PBEsol on HSE06 geometries gives C on O's site with added H (charge +7; 2.8 Å into the amorphous InGaZnO4 from the interface; nearest its centre are O at 1.7 Å, O at 1.7 Å and H at 1.8 Å) in a stack of bilayer of a-Al₂O₃ on top of a-InGaZnO₄ (remark: atoms' shifts narrowly missed their lab check; one small model of the interface; includes a wider rearrangement of the stack; an unsure alignment; atoms move off their sites) an initial-state O 1s BE shift due to the defect for the atom with the lower of 2 distinct values 1.7 Å from its center of 2.57 eV, an initial-state O 1s core-electron binding energy shift (ΔCEBE) induced by the defect on one atom lying 1.7 Å from its centre, the higher in value of 2 classes at that radius of 3.71 eV, an initial-state contribution to the defect-induced Ga 2p binding-energy shift of an atom 1.9 Å from the defect's center of 2.14 eV, an initial-state contribution to the defect-induced O 1s binding-energy shift of an atom 2.0 Å from the defect's center of 1.85 eV, an initial-state contribution to the defect-induced O 1s binding-energy shift of an atom 2.4 Å from the defect's center of 1.07 eV and an initial-state contribution to the defect-induced Ga 2p binding-energy shift of an atom 2.6 Å from the defect's center of 1.61 eV. PBEsol on HSE06 geometries predicts that interstitial H (charge +1; 4.9 Å into the amorphous Hf0.5Zr0.5O2 from the SiO2/Hf0.5Zr0.5O2 interface nearest the channel's upper face; nearest its centre are H at 0.0 Å, O at 1.0 Å and O at 1.8 Å) in a stack of film of Hf₀.₅Zr₀.₅O₂ on SiO₂-covered Si(001) (remark: atoms' shifts narrowly missed their lab check; one small model of the interface) has an initial-state contribution to the defect-induced O 1s binding-energy shift of an atom 1.0 Å from the defect's center of 1.26 eV, an initial-state contribution to the defect-induced O 1s binding-energy shift of an atom 1.8 Å from the defect's center of 0.25 eV, an initial-state contribution to the defect-induced O 1s binding-energy shift of an atom 2.3 Å from the defect's center of 0.17 eV, an initial-state contribution to the defect-induced Hf 4f binding-energy shift of an atom 2.4 Å from the defect's center of 0.15 eV, an initial-state contribution to the defect-induced O 1s binding-energy shift of an atom 2.6 Å from the defect's center of 0.09 eV and an initial-state contribution to the defect-induced Hf 4f binding-energy shift of an atom 2.6 Å from the defect's center of 0.13 eV.